Simulation summary

- InAlP2 (P-4m2) with Cd on 6.25% of the Al sites (6.8×10²⁰ cm⁻³), ordered alloy, periodic array of neutral dopants, at the undoped r2SCAN lattice, no spin-orbit coupling: TASK on r2SCAN geometries (remark: not checked against measurements) VBM shift upon doping, with host-core alignment 0.081 eV, unfolded spectral weight of the valence band maximum 94 %, fraction of the valence band edge state on cadmium 2.1 %, shift of the conduction band minimum on doping, referenced to the host atomic cores 0.061 eV, spectral weight retained by the conduction band edge 97 %, Cd contribution to the conduction band minimum 0.9 %
- α-Al2O3 (0001) (hydroxylated, bridging OH: 15.3 nm⁻²), surface O atom (bonded to H and 2 Al, and to Al of the adsorbate; donating 2 H bonds to O; 0.1 Å above the adsorbate-free surface's top heavy atom) beside the adsorbed product of the step O-AlEt2* + O3 → O-AlEt(CH2CH2-OOOH)* (earlier: AlEt3 monomer binds at O-H and loses Et as C2H6), areal coverage of 0.73 per square nanometer: r2SCAN+rVV10 (remark: the product may have lower forms) length of the O–H bond 0.99 angstrom, smallest bond length d(O–Al) 1.87 angstrom, distance from O to its farthest bonded Al neighbor 2.08 angstrom, O(surface)-Al(adsorbate) bond distance 2.05 angstrom, shortest H···acceptor distance for H-bonds donated to O 1.94 angstrom
- cubic MgZn7Se8 in F-43m, Na incorporated on the Mg sublattice, ordered phase of the alloy: DFT-r2SCAN distance between Na and its nearest neighbor Se in the 0 charge state 2.63 angstrom, displacement of Na from the lattice site in charge state 0 0.20 angstrom
- rock salt AlN with Sr on 4.17% of the cation sites and Zr on 4.17% of the cation sites, stress-free, one quasi-random Al44Sr2Zr2N48 cell: DFT-PBEsol (remark: the same calculation in r2SCAN+rVV10 missed its lab check) total energy relative to the wurtzite structure 264.1 meV per formula unit
- aqueous cleavage of the Si-O bond of Si((CH2)3NH2)(OH)2-OSiH3 (a cluster model of a low-k film or a silane's monolayer) by water (helped by H3PO4), 3 additional explicit water molecules, 1 M etchant, associative mechanism: ωB97M-V/C-PCM//B3LYP-D4 (remark: this method missed its lab check) effective activation Gibbs energy at 25 °C (maximum rise above the lowest preceding minimum, reactants included) 68.6 kJ/mol, per-bond log10 TST rate (rate in s⁻¹) for 1 M etchant at T = 25 °C 0.8
- α-cristobalite SiO2(101) with 4.9 single silanols per nm², etch step (*O)3SiF + HF(g) → (*O)2SiF2 + *OH (HF breaking the Si-O back bond; biaxially strained by -2%), 1.57 nm² cell: RPBE//r2SCAN+rVV10 (remark: not checked against measurements) adsorption energy ΔE_ads of the unreacted species (more negative = more strongly bound) -0.37 eV, product energy minus the sum of the isolated reactant energies 0.55 eV, ΔE_rxn (separated reactants → product, best site found) -0.07 eV
- a-InGaZnO4, O atom (neighbours Ga at 1.83 Å (which has 3 O), Ga at 1.92 Å (5 O), In at 2.17 Å (5 O); 2.92 Å from the defect) at an O vacancy holding one H (charge 0; as H on metal; the missing O was bonded to 1 Ga and 3 Zn; nearest metals Zn at 1.7 Å, Zn at 1.9 Å, Ga at 2.1 Å, Zn at 2.2 Å and In at 3.4 Å): LAK on r2SCAN geometries (remark: not checked against measurements; a learned potential made the glass; it may ionize in a larger cell; this form is never the stable one in HSE06) contact hyperfine parameter for O-17 -40.5 MHz, ¹⁷O hyperfine tensor eigenvalue closest to zero -34.4 MHz, ¹⁷O hyperfine principal value (intermediate in magnitude) -34.5 MHz, ¹⁷O hyperfine principal value (largest in magnitude) -52.6 MHz
- Ga dangling bond with three N back-bonds plus an added O atom near the interface between SiO2 and the polar faces of GaN, interface 1 (SiO2 on Ga-polar GaN(0001)), 0.7 Å into the GaN: DFT-r2SCAN (remark: one site in one model; shallow levels aren't counted; a lower structure may be missing; the passivant also bonds to other atoms) thermodynamically stable charge state for EF at the GaN valence band maximum 1 e, most stable defect charge when the Fermi energy is at the bottom of the GaN conduction band -1 e
- interstitial O near the a-HfO2/a-InGaZnO4 interface, 0.0 Å into amorphous HfO2 from interface 1, bonded to 2 O at charge +2 and to 1 Ga + 1 Hf + 1 Zn at charge -2: HISS (remark: one site in one model; its depth differs with its charge; the same calculation in HSE06 missed its lab check) +2/+1 CTL referenced to the VBM of amorphous InGaZnO4 1.33 eV
- monoclinic hafnium oxide in P21/c, defect pair of La incorporated on the Hf sublattice and Ta incorporated on the Hf sublattice, charge -1, spin 1/2, about C1 symmetry, nucleus: Hf with 7 O at 2.04 to 2.24 Å, 3.5 Å from the atom with the most spin: PBEsol on HSE06 geometries Voronoi spin population of the atom 0.008 electrons
- Si vacancy near the SiO2/Si(111) interface, d = 7.8 Å into Si from interface 2, 4 bonded Si neighbours: DFT-HSE06 (remark: one site in one model; one charge is only metastable; this method missed its lab check) E(+2/+1) − EV, with EV of Si -0.10 eV, E_CBM(Si) − ε(+2/+1) 1.23 eV, +2/+1 CTL referenced to the VBM of amorphous SiO2 3.55 eV, conduction band minimum of amorphous SiO2 minus the (+2/+1) charge transition level 3.92 eV
- aqueous cleavage of the B-O bond of [BF3-OSiH3]⁻ (a cluster model of borosilicate glass) by water (helped by H3PO4), 3 extra explicit H2O, [etchant] = 1 M, direct route, no adduct: PBE0-D3(BJ)/SMD//B3LYP-D4 (remark: this method missed its lab check) relative Gibbs energy of the pre-reactive complex (25 °C, separated reactants as zero) 8.9 kJ/mol, transition-state Gibbs energy measured from the separated reactants, for formation of one B-O bond, breaking of another and transfer of H, 25 °C 130.5 kJ/mol, Gibbs free energy of the product complex relative to the separated reactants at 25 °C 15.2 kJ/mol